First-principles data

r2SCAN+rVV10//rev-vdW-DF2 predicts that solid Ga(hfa)3 (molecular crystal, SG P21/c, 4 f.u./primitive cell, hypothetical packing modeled on the Cr analog) (remark: the same calculation in rev-vdW-DF2 missed its lab check on differences between like compounds; melting and decomposition are ignored; a very soft mode may overstate the entropy and pressure) has a log10 of the vapor pressure in Pa (100 °C) of 0.2.
DD-RSH-CAM predicts that arsenic-site silver in monoclinic arsenic selenide (occupying 4e with 3 Se neighbours at an average 2.42 Å) (remark: a further charge may be stable) has a highest stable charge of 2 e and a lowest stable charge of -2 e.
r2SCAN on HSE06 geometries predicts that a scandium–strontium defect pair (Sc_Hf–Sr_Hf) in ordered Hf0.5Zr0.5O2 in #7 (polar orthorhombic phase, Hf and Zr in alternate (001) planes, charge 0, spin 1/2, about C1 symmetry, nucleus: O with 2 Hf at 2.04 to 2.13 Å and 1 Zr at 2.16 Å, 4.56 Å from the atom with the most spin) (remark: a lower, rearranged state exists; in a test radical the isotropic part was over 25% off the all-electron value) has an isotropic ¹⁷O hyperfine coupling a of -4.00 MHz and an axial ¹⁷O hyperfine coupling b (A∥ = a + 2b) of -3.96 MHz.
r2SCAN with a full core hole gives an O atom (of a hydroxyl; neighbours Zn at 1.98 Å (which has 4 O), Zn at 2.00 Å (4 O), In at 2.20 Å (5 O); H at 1.007 Å; 1.01 Å from the defect) at interstitial H (charge +1; as a hydroxyl; nearest metals Zn at 2.4 Å, Zn at 2.4 Å, In at 2.6 Å, Ga at 2.7 Å and In at 2.9 Å) in amorphous In-Ga-Zn oxide (In:Ga:Zn = 5:1:6) (1 eV broadening, energy scale calibrated to ZnO's measured peak) (remark: such values missed their lab check; a learned potential made the glass) an onset of the O K-edge absorption (where the cross-section reaches 0.25 Mb) of 533.87 eV, a centroid of the O K-edge absorption (over 528 to 548 eV) of 539.61 eV and a peak energy of the O K-edge absorption (the only peak) of 539.1 eV.